## rhodium aluminide [Pm3̄m, no. 221], Ru impurity, chemical-potential range limited by precipitation of the pure elements or by vacancies forming spontaneously, without other compounds as competing phases
RPBE on r²SCAN geometries results
remark: the same calculation in r2SCAN missed its lab check
equilibrium activation energy for diffusion by the Rh vacancy mechanism, relative to its most stable site (Rh-rich limit): 5.33 eV
Al-rich equilibrium activation enthalpy of diffusion via V_Rh, with its most stable site as the zero of energy: 3.75 eV